c-elemental silicon, Sb<sub>Si</sub>–C<sub>i</sub> center, charge -1, Cs symmetry, local vibrational mode: the 3rd highest of 3, mostly of atoms other than the defect's C; PBEsol at r²SCAN's lattice; harmonic wavenumber (64-site cell, one k-point) 527 cm-1
α-cristobalite SiO<sub>2</sub>(101) surface with 4.9 single silanol groups per nm², band of the O-H stretch of weakly hydrogen-bonded OH bonded to Si (the lower in wavenumber of 2 such; one mode per cell) at the reacting site after the step Hf-O-H* + HfCl4 → Hf-O-HfCl3* + HCl (earlier: HfCl4 binds at O-H and loses Cl as HCl, then H2O replaces the grafted group's Cl with OH, releasing HCl (three times)), A<sub>cell</sub> = 1.6 nm²; GGA-PBEsol (remark: such values missed their lab check in r2SCAN+rVV10; the product may have lower forms); harmonic wavenumber 3403 cm-1
amorphous Si3N4 with 4.3 F and 4.3 NH per nm², band of the antisymmetric Si-N stretch of NH bonded to two Si (mixed with the bend of NH bonded to two Si; one mode per cell), A<sub>cell</sub> = 1.2 nm²; GGA-PBEsol (remark: such values missed their lab check in r2SCAN+rVV10; one small patch, and a learned potential made the glass); harmonic wavenumber 934 cm-1